Simulation summary

PBEsol predicts that a (1 0 0) slab of MoWSi₄ in C2/m, #12 (3.9 Å slab) has a near-Fermi-level density of states (DOS, window half-width ≈ 0.2 eV) of 1.127 states/eV per atom.
WC predicts that a (0 0 1) slab of Hf₄ScN₅ in I4/m, #87 (9.0 Å slab) has a near-Fermi-level density of states (DOS, window half-width ≈ 0.2 eV) of 0.295 states/eV per atom.
r2SCAN gives a (1 0 0) slab of Ni₃Fe₂ in C2/m, #12 (10.6 Å slab) a near-Fermi-level density of states (DOS, window half-width ≈ 0.2 eV) of 0.811 states/eV per atom, a degree of spin polarisation around EF of -68.88 % and a maximum local spin moment of 3.048 μ_B.
PBEsol predicts that the (11-20) surface of Ge3C in P3m1 (9.0 Å film) has a near-Fermi-level density of states (DOS, window half-width ≈ 0.2 eV) of 0.236 states/eV per atom.
AM05 gives the (110) surface of WAs in I41md (4.7 Å film) a near-Fermi-level density of states (DOS, window half-width ≈ 0.2 eV) of 0.585 states/eV per atom.
PBEsol predicts that the (11-20) surface of NiAl6 in R-3m (4.2 Å film) has a near-Fermi-level density of states (DOS, window half-width ≈ 0.2 eV) of 0.630 states/eV per atom.
PBEsol gives a (112̄0) slab of GeSiCSn in R3m, #160 (5.7 Å slab) a near-Fermi-level density of states (DOS, window half-width ≈ 0.2 eV) of 0.468 states/eV per atom.
PBE+rVV10L predicts that a (100)-cut slab of TaAsP (thickness ≈ 12 Å, indices referred to the ordered cell, Bi substituted for the outermost As) (remark: doubtful: the average over energy may be far from the value at the Fermi level itself, and can even change the other way) has a near-Fermi-level density of states (DOS, window half-width ≈ 0.2 eV) of 0.321 states/eV per atom.